At the HSE level, AlCaLu2O (P4/mmm) shows a formation energy per atom of -1.29 eV per atom.
According to PET-OMat-S (machine-learned potential), Al3Cu2Ir (Cmmm) has a formation energy per atom of -0.46 eV per atom.
According to PET-OMat-S (machine-learned potential), K2PtS2 (Cmc21) has a formation energy per atom of -0.94 eV per atom.
According to HSE, Co2Ni2Pd (C2/m) has a formation energy per atom of -0.20 eV per atom.
According to SevenNet-l3i5 (machine-learned potential), 2H-CuGaO2 has a formation energy per atom of -1.33 eV per atom.
At the PET-OMat-S (machine-learned potential) level, CaRh6Sr3Zn2 (R3m) shows a formation energy per atom of -0.35 eV per atom.
At the MACE-MPA-0 (machine-learned potential) level, LiBO2 (Cc) shows a formation energy per atom of -2.53 eV per atom. When LiBO2 (P21/c) is measured, the formation enthalpy is -246 kcal/mol (polycrystal, 298 K, solution calorimetry).
According to DFT-LDA, Br3CaClInTl (Cm) (remark: doubtful: it includes the strain energy of another functional's geometry) has a formation energy per atom of -1.51 eV per atom.
According to TM, As2Ga4PSb (I-4) has a formation energy per atom of -0.24 eV per atom.
According to GGA-PBEsol, HfRh2Zn (Fm-3m) has a formation energy per atom of -0.82 eV per atom.
At the HSE level, AlAsGa3PSb2 (Pm) shows a formation energy per atom of -0.34 eV per atom.
At the GGA-PBEsol level, chalcopyrite AgGaS2 (I-42d) shows a formation energy per atom of -0.52 eV per atom. In experiments on it, the formation enthalpy is -302.8 kJ/mol, or -0.7846 eV/atom (298 K, EMF).
According to vdW-DF3-opt2, C6GeSi3 (Cm) (remark: doubtful: it includes the strain energy of another functional's geometry) has a formation energy per atom of 0.67 eV per atom.
At the SevenNet-0 (machine-learned potential) level, TiMo2S5Se (P3m1) (remark: doubtful: it includes the strain energy of another functional's geometry) shows a formation energy per atom of -0.96 eV per atom.
According to GGA-PBEsol, HfNbSi2Y2 (P-4m2) has a formation energy per atom of -0.68 eV per atom.
At the DFT-LDA level, AlAsRu (P4/nmm) shows a formation energy per atom of -0.38 eV per atom.
At the rMS-RPBEl level, Ag8Sc2TiZr (I4/mmm) (remark: doubtful: it includes the strain energy of another functional's geometry) shows a formation energy per atom of -0.22 eV per atom.
At the rSCAN level, NiAs-type BeTe (P63/mmc) shows a formation energy per atom of 0.08 eV per atom.
At the BEEF-vdW level, IrPtTaZn (I-4m2) shows a formation energy per atom of -0.55 eV per atom.
At the GGA-PBEsol level, Ga2LaY (Amm2) shows a formation energy per atom of -0.63 eV per atom.
At the GGA-PBEsol level, Li3PSe4 (P-43m) shows a formation energy per atom of -0.75 eV per atom.
According to r²SCAN, C2NbSi2Ti3 (Pmm2) has a formation energy per atom of -0.34 eV per atom.
At the WC level, HfTa2C2 (Immm) shows a formation energy per atom of -0.74 eV per atom.
According to MACE-MPA-0 (machine-learned potential), Cd3HgMgO5 (P1) has a formation energy per atom of -1.30 eV per atom.
According to DFT-LDA, Au3Ca2 (P-3m1) (remark: doubtful: it includes the strain energy of another functional's geometry) has a formation energy per atom of -0.60 eV per atom.
According to DFT-LDA, h-BN (P6_3/mmc) (initially P63/mmc) has a formation energy per atom of -1.51 eV per atom. As measured, it has a formation enthalpy of -60.7 kcal/mol (hexagonal, 298 K, combustion calorimetry).
At the r²SCAN level, Cd4HgS2Te3 (R3m) shows a formation energy per atom of -0.54 eV per atom.
At the DFT-LDA level, Au3BiS4 (I-42m) shows a formation energy per atom of -0.01 eV per atom.
According to SCAN+rVV10, Ag4F5Li (I4/m) (remark: doubtful: it includes the strain energy of another functional's geometry) has a formation energy per atom of -1.55 eV per atom.
At the MS2 level, cubic double perovskite AlO6Sr2Ta shows a formation energy per atom of -3.26 eV per atom.
According to PET-OMat-S (machine-learned potential), Ga5HfTi2 (I4mm) has a formation energy per atom of -0.33 eV per atom.
According to vdW-DF, CrMo2Pd6Zn3 (Cmmm) (remark: not the ground state; doubtful: it includes the strain energy of another functional's geometry) has a formation energy per atom of -0.23 eV per atom.